First-principles data

- non-crystalline In-Ga oxide of metal composition In:Ga = 1:1, O atom (bonded to 3 Ga at 1.82 to 2.05 Å), defect-free, quenched sample 3: HSE06 on r2SCAN geometries (remark: such values missed their lab check; a learned potential made the glass) quadrupole coupling C_Q of ¹⁷O 4.76 MHz
- gas-phase reaction Pt(hfac)2 + H2O → Pt(OH)(hfac) + Hhfac, hfac: hexafluoroacetylacetonato: ωB97M-V//PBE0-D3(BJ) (remark: not checked against measurements) reaction enthalpy at 298 K 214.1 kJ/mol, Gibbs energy of reaction at 298 K and 1 bar 189 kJ/mol, Gibbs energy of reaction at 500 K and 1 bar 171 kJ/mol, Gibbs energy of reaction at 700 K and 1 bar 153 kJ/mol
- 4H-SiC (space group No. 186), Ni(Si), 4H polytype, charge +1, spin 1/2, on the hexagonal site of Si, about Cs symmetry, nucleus: Si with 4 C at 1.87 to 1.90 Å, 3.13 Å from the atom with the most spin: PBEsol on HSE06 geometries net spin on the atom (in its Voronoi cell) 0.013 electrons
- Mn on the Cu site at the (101)[010] symmetric tilt grain boundary of θ-CuAl₂, 4.34 solute atoms per nm²: LDA + Landauer transport (remark: the same calculation in r2SCAN missed its lab check on pure metals' clean boundaries; a lower structure of the clean boundary exists; the solute hardly binds there; the solute's site lies off the boundary plane; the functionals differ widely on the added resistance; what a magnetic solute adds depends strongly on the functional; the functionals differ on the solute's moment; may not be converged) specific resistance of one spin channel alone (spin up) 2.32 fΩ m², specific resistance of one spin channel alone (spin down) 3.11 fΩ m²
- amorphous SiO2 with 4.1 OH per nm², reaction [C11H19O2]* + Hf(NMe2)4 → NMe2* + [C11H19O2]Hf(NMe2)3 (Hf(NMe2)4 = tetrakis(dimethylamido)hafnium) at a full inhibitor layer of 2,2,6,6-tetramethyl-3,5-heptanedione (enol) (bound by Hthd + OH* → C11H19O2* + H2O; 1.4 per nm²), 1.45 nm² cell: r2SCAN+rVV10 (remark: one patch of a glass that a learned potential made; the reference layer relaxed to a lower form; the slab has a lower form) Bader charge of the reacting Si atom at the transition state 3.30 e, Bader charge of the reacting O atom at the transition state -1.46 e, Bader charge of the reacting Hf atom at the transition state 2.50 e, Bader charge of the reacting N atom at the transition state -1.19 e
- the gas-phase reaction CH3CHCHCCH → CH2CCHCCH + H2: CCSD(T)//PBE0-D3(BJ) (remark: not checked against measurements) reaction enthalpy at 298 K 183.8 kJ/mol
- the reaction SiH3SiH2SiH2* → SiH3SiH2* + SiH2* on Si-terminated C54-TiSi2(111): harmonic transition-state theory on rev-vdW-DF2 (remark: this method missed its lab check on barriers) log10 of the forward rate constant in s⁻¹ (200 °C) 8.2, log10 of the forward rate constant in s⁻¹ (300 °C) 9.1, log10 of the forward rate constant in s⁻¹ (400 °C) 9.7, log10 of the backward rate constant in s⁻¹ (300 °C, per site at unit coverages) 7.8
- polar orthorhombic Hf₀.₅Zr₀.₅O₂ (space group 29) with cation-site Y at 6.25% and compensating O vacancies on 1.56% of the O sublattice, stress-free, one quasi-random Hf15Zr15Y2O63 cell, uniform polarization reversal through the tetragonal structure: r2SCAN+rVV10 mean travel of the anions relative to the cations 0.534 Å, effective charge of an anion over its travel -1.96 e
- dissociation of Al(N(CH₃)₂)(Me-amd)* into Al(Me-amd)* and N(CH₃)₂* on Al/Co-terminated CoAl(110), Me-amd: N,N'-dimethylacetamidinate: harmonic transition-state theory on rev-vdW-DF2 (remark: this method missed its lab check on barriers) log10 of the forward rate constant in s⁻¹ (200 °C) 5.8, log10 of the forward rate constant in s⁻¹ (300 °C) 7.0, log10 of the forward rate constant in s⁻¹ (400 °C) 7.9, log10 of the backward rate constant in s⁻¹ (300 °C, per site at unit coverages) 8.4
- amorphous Al2O3 with 7.2 OH per nm², F atom (in C2F3O2; bonded to C; one of 3 alike) of reacted CF3COOH (split into C2F3O2 (on Al) and H (on O)), coverage 0.90 per nm²: PBEsol ΔSCF on r2SCAN+rVV10 geometries (remark: not checked against measurements; one small patch, and a learned potential made the glass; the surface is metastable, as it has a lower form; other products may be lower) core-level F 1s binding-energy shift (relative to F bonded to C in gaseous CF3COOH) -1.11 eV
- polar orthorhombic (Pca21) Hf0.5Zr0.5O2 with Y on 12.5% of the cation sites and compensating vacancies on 3.12% of the O sites, stress-free, one quasi-random Hf14Zr14Y4O62 cell: HSE06 hybrid DFT (remark: not checked against measurements) theoretical band gap (counting any defect levels) 5.36 eV
- N occupying the oxygen site in amorphous 2:1:3 In-Ga-Zn oxide, mean over sites, Fermi level at the conduction band minimum, against ½N2 and ½O2: HSE06 hybrid DFT (remark: a learned potential made the glass; not checked against measurements, and a related check on crystals missed) formation energy (charge +1) 5.26 eV, formation energy (charge -1) 4.07 eV
- interstitial hydrogen near the interface between amorphous SiO₂ and the underlying amorphous InGaZnO₄, 6.0 Å into the amorphous SiO2 from interface 2, bonded to 1 O at charge +1, bonded to 1 Si at charge -1: HSE06 hybrid DFT (remark: one site in one model; one charge is only metastable; its depth differs with its charge; this method missed its lab check; includes rebonding) mass-weighted displacement ΔQ between the charge states (+1/0) 11.7 amu^½ Å
- the gas-phase ion-pair formation e⁻ + SiMeI → SiMe⁺ + I⁻ + e⁻: ωB97M-V//ωB97X-D3(BJ) (remark: not checked against measurements) thermochemical threshold energy at 0 K 6.93 eV
- hydroxylated anatase TiO₂(001) surface (4.7 terminal OH/nm²), O atom (in C9H21O6Ti; bonded to H and O; donating an H bond to O) of the adsorbed product of the step O-Ti(OiPr)3* + O3 → O-Ti(OiPr)2(OCMe2-OOOH)* (earlier: Ti(OiPr)4 binds at O-H and loses OiPr as iPrOH), coverage 0.78 per nm²: r2SCAN ΔSCF on r2SCAN+rVV10 geometries (remark: not checked against measurements; the real surface's full reconstruction is left out; the product may have lower forms) initial-state part of the O 1s shift (relative to O bonded to O in gaseous O3) -1.00 eV
- dimerized Si(100)-(2×1) with one NH₂ at the same end of every dimer in the row and one H at the opposite end, etch step (*Si)2(*SiH)Si(NH2) + HF(g) + H2O(g) → (*Si)(*SiH)SiF(NH2) + *SiH + H2O(g) (HF breaking the Si-Si back bond, with H2O as the proton's relay), 1.18 nm² cell: transition-state theory on RPBE//r2SCAN+rVV10 (remark: r2SCAN+rVV10 missed its lab check on barriers) log10 of the rate constant of crossing the barrier in s⁻¹ (from the adsorbed state, 25 °C) -22.9, log10 of the rate constant of crossing the barrier in s⁻¹ (from the adsorbed state, 250 °C) -7.9, log10 of the rate constant of crossing the barrier in s⁻¹ (from the adsorbed state, 600 °C) 0.1
- gaseous AlH(tBu), name: (tert-butyl)hydridoaluminium: binary-encounter-Bethe (BEB) theory on Hartree-Fock orbitals with an ωB97M-V threshold (remark: not checked against measurements) total electron-impact ionization cross section at 50 eV 14.4 Å², total electron-impact ionization cross section at 70 eV 14.8 Å², total electron-impact ionization cross section at 100 eV 14.1 Å², total electron-impact ionization cross section at 200 eV 10.8 Å², total electron-impact ionization cross section at 500 eV 6.15 Å², total electron-impact ionization cross section at 1000 eV 3.68 Å²
- amorphous In-Ga-Zn oxide (In:Ga:Zn = 5:1:6): HSE06 hybrid DFT (remark: a learned potential made the glass) share of the lowest empty state on In 27 %, share of the lowest empty state on Ga 3 %, share of the lowest empty state on Zn 21 %, share of the lowest empty state on O 49 %
- Mo_4/1T-PtSe₂ (monolayer), lowest heaped or upright form: r2SCAN+rVV10 (remark: the heaped form may be barely stable, or a saddle) shortest Mo-Mo distance within the cluster 2.38 Å, shortest distance to a surface Se atom 2.44 Å, net Bader charge on the cluster 1.67 e, net Hirshfeld spin moment on the cluster 3.9 μB, adhesion energy against the free cluster frozen in this shape (positive if bound) 6.77 eV
- reaction Mo(PhEt)* → Mo* + PhEt* on Mo(111), PhEt: ethylbenzene: optB88-vdW//rev-vdW-DF2 (remark: the same calculation in rev-vdW-DF2 missed its lab check; no saddle, as the path falls straight to the products) energy of the proposed path's top above the adsorbed reactant 0.72 eV
- monoclinic ZrO2 (space group P21/c), Li on Zr's site: DD-RSH-CAM distance from the Li atom to its nearest neighbour, O (charge +1) 1.91 Å, displacement of the Li atom from the lattice site (charge +1) 0.77 Å, distance from the Li atom to its nearest neighbour, O (charge 0) 1.91 Å, displacement of the Li atom from the lattice site (charge 0) 0.60 Å, distance from the Li atom to its nearest neighbour, O (charge -3) 1.95 Å, displacement of the Li atom from the lattice site (charge -3) 0.26 Å
- vitreous Si₃N₄, one He atom, at one cell's lowest site, centred 2.7 Å from the nearest atom of the undisturbed glass, closest contact He to N 2.72 Å: rev-vdW-DF2 on r2SCAN+rVV10 geometries (remark: not checked against measurements; a learned potential made the glass) solution energy (from the free gas, negative if bound) 0.10 eV
- encounter complex of TiCl₄ and (CH₃)₃CNH₂ in the gas-phase protolysis yielding Ti((CH₃)₃CNH)Cl₃ and HCl, singlet: ωB97X-D3(BJ) Ti-Cl distance (bond that the reaction breaks) 2.21 Å, Ti-Cl Mayer bond order (bond that the reaction breaks) 1.09, H-N distance (bond that the reaction breaks) 1.02 Å, H-N Mayer bond order (bond that the reaction breaks) 0.95, Ti-N distance (bond that the reaction forms) 2.31 Å, Ti-N Mayer bond order (bond that the reaction forms) 0.42
- amorphous MoO₃ slab with a surface OH density of 4.1 per nm², modeling the native oxide on molybdenum, MoO2Cl2 adsorbed on a full inhibitor layer of 3-hexyne (bound by hexyne + H* → C6H11*; 2.7 per nm²), less one molecule per cell,, 1.46 nm² cell: transition-state theory on HSE06-D3(BJ)//r2SCAN+rVV10 (remark: not checked against measurements; one patch of a glass that a learned potential made; with estimated vibrations) Arrhenius activation energy of molecular desorption (400 °C) 0.75 eV, log10 of the rate constant of molecular desorption in s⁻¹ (250 °C) 10.8, log10 of the rate constant of molecular desorption in s⁻¹ (400 °C) 12.5